{"formula": "BaScSi", "sg": "P4/nmm, no. 129", "case": "(100) surface, slab thickness = 9.5 Å", "xc": "DFT-LDA", "vacuum work function [eV]": 1.99}
{"formula": "Sc5ZrIn4", "sg": "P4/mmm, no. 123", "case": "(110) surface, slab thickness = 7.0 Å", "xc": "vdW-DF3-opt1", "vacuum work function [eV]": 3.97}
{"formula": "ScRhGe", "sg": "Pnma", "case": "(010) surface, 4.1 Å film", "xc": "hybrid DFT (HSE06)", "vacuum work function [eV]": 4.10}
{"formula": "Y3RhGa3Sn2", "sg": "P-62m, no. 189", "case": "(10-10) surface, slab thickness = 6.2 Å", "xc": "DFT-LDA", "vacuum work function [eV]": 3.48}
{"formula": "potassium hexabromoiridate(IV)", "sg": "C2/m, no. 12", "case": "(001) surface, slab thickness = 11.9 Å", "xc": "DFT (PBEsol)", "vacuum work function [eV]": 5.78}
{"formula": "Rb2AcOsO6", "sg": "Fm-3m, no. 225", "case": "(110) surface, slab thickness = 6.1 Å", "xc": "DFT (r2SCAN)", "vacuum work function [eV]": 3.03}
{"formula": "RuRh4Pt4", "sg": "I4/mmm", "case": "(100) surface, 16.3 Å film", "xc": "rMS-RPBEl", "vacuum work function [eV]": 4.62}
{"formula": "Ba2Y2Ge2O", "sg": "I4/mmm, no. 139", "case": "(100) surface, slab thickness = 9.3 Å", "xc": "DFT (PBEsol)", "vacuum work function [eV]": 2.24}
{"formula": "V2Ru", "case": "film with its surfaces parallel to the (0001) planes, approx. thickness: 13 Å, orientation: {111} (parent cubic basis), substitution: Cr for outermost V", "xc": "vdW-DF3-opt2", "vacuum work function [eV]": 4.67}
{"formula": "Nb2VAu2", "sg": "I4/mmm", "case": "(001) surface, 7.6 Å film", "xc": "hybrid DFT (HSE06)", "vacuum work function [eV]": 4.79}
{"formula": "NbWB", "sg": "Cmcm, no. 63", "case": "(001) surface, slab thickness = 6.3 Å", "xc": "DFT (r2SCAN)", "vacuum work function [eV]": 3.75}
{"formula": "NbNi2", "sg": "I4/mmm, no. 139", "case": "(001) surface, slab thickness = 7.8 Å", "xc": "HSEsol", "vacuum work function [eV]": 5.41}
{"formula": "Au2Ag", "sg": "I4/mmm, no. 139", "case": "(001) surface, slab thickness = 12.3 Å", "xc": "PBEsol+D3", "vacuum work function [eV]": 4.98}
{"formula": "HfZrMo", "case": "film with its surfaces parallel to the (100) planes, roughly 8 Å in thickness, outermost Zr sites occupied by Ti", "xc": "DFT (r2SCAN)", "vacuum work function [eV]": 3.32}
{"formula": "HfCuGe2", "sg": "P4/nmm, no. 129", "case": "(100) surface, slab thickness = 7.5 Å", "xc": "vdW-DF3-opt1", "vacuum work function [eV]": 4.58}
{"formula": "V7W2Mo2", "sg": "C2/m, no. 12", "case": "(001) surface, slab thickness = 11.4 Å", "xc": "DFT (PBEsol)", "vacuum work function [eV]": 4.20}